DFT results

Calculations on rhombohedral RbTeF6 (R-3m, #166) with r²SCAN yield a mean electron mass of 5.80 m_e.

Calculations on the Mössbauer signal from 197Au nuclei in orthorhombic ScAu2Sn (Cmcm, #63) with r²SCAN yield a quadrupole splitting (Au) of 1.37 mm/s, a field gradient Vzz (Au) of 12.5 ×10²¹ V/m² and a field gradient's asymmetry (Au) of 0.48.

With optB86b-vdW, we obtain for anti-CdCl2-type Y2C a net moment of 0.1 μB/atom.

With r²SCAN with HSE06 band edges, we obtain for interstitial O in monoclinic Y4Ga2O9 (P21/c, #14) (in the growth that favours it most) a formation energy with Fermi level at valence band top (charge +3) of 0.90 eV, a formation energy with Fermi level at valence band top (charge +2) of 0.48 eV and a formation energy with Fermi level at valence band top (charge +1) of 0.44 eV.

Calculations on tetragonal CaAu4Zn9 (I4/mcm, #140) with r²SCAN yield a field gradient Vzz (Au) of -11.3 ×10²¹ V/m² and a field gradient's asymmetry (Au) of 0.01.

Calculations on orthorhombic SrIrPtAl5 (Imm2, #44) with r²SCAN yield a quadrupole coupling size (Ir) of 90.4 MHz and a highest NQR line (Ir) of 47.4 MHz.

With r²SCAN with HSE06 band edges, we obtain for Mn replacing Ga in cubic Ga8As7P (F-43m, #216) (site 16e at 0.13 0.13 0.13, in the growth that favours it most) (remark: further charges may be stable) a formation energy with Fermi level at valence band top (charge 0) of 1.18 eV and a formation energy with Fermi level at valence band top (charge -1) of 1.45 eV.

Calculations on the 193Ir Mössbauer spectrum of YNiIrGe2 (I-4m2) with r²SCAN yield a quadrupole splitting (Ir) of -1.56 mm/s, a field gradient Vzz (Ir) of -10.1 ×10²¹ V/m² and a field gradient's asymmetry (Ir) of 0.00.